- ordered Ga0.25Al0.75Sb (No. 215), Al 2p core level, reference: aluminium, in space group 225: r2SCAN meta-GGA binding energy with respect to the top of the valence band 72.86 eV, ΔBE 0.16 eV, core-level shift excluding final-state screening -0.20 eV, core-level shift due to final-state effects 0.36 eV
- rock-salt CaS, Ca 2p3/2 core level: HSE06 hybrid DFT binding energy with respect to the top of the valence band 344.00 eV
- Ba4HfO6 (No. 167), Hf 4f7/2 core level: HSE06 hybrid DFT binding energy with respect to the top of the valence band 13.20 eV
- Pb3SnTe4 (No. 123), Sn 3d5/2 core level: HSE06 hybrid DFT binding energy with respect to the top of the valence band 483.07 eV
- Cu2Ga2SeS3 (C2), Se 3d5/2 core level: HSE06 hybrid DFT binding energy with respect to the top of the valence band 53.33 eV
- Zr3SnO8 (No. 215), O 1s core level: HSE06 hybrid DFT binding energy with respect to the top of the valence band 526.32 eV
- Sr6Rh5O15 (No. 155), O 1s core level: HSE06 hybrid DFT binding energy with respect to the top of the valence band 527.42 eV
- Ca2PO3N (No. 62), N 1s core level: HSE06 hybrid DFT binding energy with respect to the top of the valence band 393.97 eV
- orthorhombic CuGeO3 (No. 51), O 1s core level: HSE06 hybrid DFT binding energy with respect to the top of the valence band 527.95 eV
- CuAu-ordered GaAs0.5P0.5, Ga 2p3/2 core level: HSE06 hybrid DFT binding energy with respect to the top of the valence band 1113.65 eV
- Hf2Pd2AlSb (No. 122), Al 2p core level, reference: aluminium, in space group 225: r2SCAN meta-GGA binding energy with respect to the top of the valence band 71.71 eV, ΔBE -0.99 eV, core-level shift excluding final-state screening -1.37 eV, core-level shift due to final-state effects 0.38 eV
- tetragonal Mg2TiO4, Mg 2p core level, reference: magnesium, in space group 194: r2SCAN meta-GGA binding energy with respect to the top of the valence band 47.33 eV, ΔBE -2.17 eV, core-level shift excluding final-state screening -4.31 eV, core-level shift due to final-state effects 2.14 eV
- Cd3ZnTe4 (P-43m), Cd 3d5/2 core level: HSE06 hybrid DFT binding energy with respect to the top of the valence band 402.17 eV
- SrSnO3 (No. 74), O 1s core level, reference: IrO2, in space group 136: r2SCAN meta-GGA binding energy with respect to the top of the valence band 527.95 eV, ΔBE -2.05 eV, core-level shift excluding final-state screening -3.72 eV, core-level shift due to final-state effects 1.67 eV
- ordered Sc0.25Al0.75N (No. 8), Al 2p3/2 core level: HSE06 hybrid DFT binding energy with respect to the top of the valence band 70.81 eV
- keutschite (AgCu2AsS4), S 2p3/2 core level: HSE06 hybrid DFT binding energy with respect to the top of the valence band 161.46 eV
- rhombohedral BiFeO3, O 1s core level, reference: IrO2, in space group 136: r2SCAN meta-GGA binding energy with respect to the top of the valence band 528.14 eV, ΔBE -1.86 eV, core-level shift excluding final-state screening -2.46 eV, core-level shift due to final-state effects 0.60 eV
- BaCu2S2 (Pnma), Ba 3d core level, reference: barium, in space group 229: r2SCAN meta-GGA binding energy with respect to the top of the valence band 779.90 eV, ΔBE -0.60 eV, core-level shift excluding final-state screening -1.67 eV, core-level shift due to final-state effects 1.07 eV
- KHoBeF6 (P21/m), Be 1s core level, reference: beryllium, in space group 194: r2SCAN meta-GGA binding energy with respect to the top of the valence band 110.23 eV, ΔBE -1.57 eV, core-level shift excluding final-state screening -5.43 eV, core-level shift due to final-state effects 3.86 eV
- ordered Ge0.75Si0.25 (No. 115), Si 2p core level, reference: silicon, in space group 227: r2SCAN meta-GGA binding energy with respect to the top of the valence band 99.34 eV, ΔBE 0.55 eV, core-level shift excluding final-state screening 0.74 eV, core-level shift due to final-state effects -0.19 eV
- AlVO4 (No. 2), Al 2p3/2 core level: HSE06 hybrid DFT binding energy with respect to the top of the valence band 70.92 eV
- Mg4Nb2O9 (P-3c1), Nb 3d5/2 core level: HSE06 hybrid DFT binding energy with respect to the top of the valence band 202.99 eV
- Bi2SiO5 (Cmc21), O 1s core level: HSE06 hybrid DFT binding energy with respect to the top of the valence band 527.34 eV
- Sr4IrO6 (No. 167), O 1s core level: HSE06 hybrid DFT binding energy with respect to the top of the valence band 527.57 eV
- SrV3O7 (Pnma), Sr 3d5/2 core level: HSE06 hybrid DFT binding energy with respect to the top of the valence band 130.76 eV
- SrGa4O7 (No. 15), Ga 2p3/2 core level: HSE06 hybrid DFT binding energy with respect to the top of the valence band 1111.98 eV
- ordered ZnSe0.75S0.25 (No. 160), Se 3d5/2 core level: HSE06 hybrid DFT binding energy with respect to the top of the valence band 52.60 eV
- Zn3BeTe4 (No. 215), Zn 2p core level, reference: zinc, in space group 194: r2SCAN meta-GGA binding energy with respect to the top of the valence band 1021.61 eV, ΔBE -0.19 eV, core-level shift excluding final-state screening -1.07 eV, core-level shift due to final-state effects 0.88 eV
- Ga2Te3 (No. 9), Te 3d5/2 core level: HSE06 hybrid DFT binding energy with respect to the top of the valence band 569.49 eV
- PtSnS (No. 29), Sn 3d core level, reference: white tin, in space group 141: r2SCAN meta-GGA binding energy with respect to the top of the valence band 484.88 eV, ΔBE -0.02 eV, core-level shift excluding final-state screening -0.58 eV, core-level shift due to final-state effects 0.56 eV
- LaPSe4 (No. 11), Se 3d core level, reference: 2H-NbSe2, in space group 194: r2SCAN meta-GGA binding energy with respect to the top of the valence band 53.41 eV, ΔBE 0.31 eV, core-level shift excluding final-state screening -0.48 eV, core-level shift due to final-state effects 0.79 eV
- chalcopyrite ZnSiP2 (No. 122), Si 2p core level, reference: silicon, in space group 227: r2SCAN meta-GGA binding energy with respect to the top of the valence band 99.84 eV, ΔBE 1.05 eV, core-level shift excluding final-state screening 0.86 eV, core-level shift due to final-state effects 0.19 eV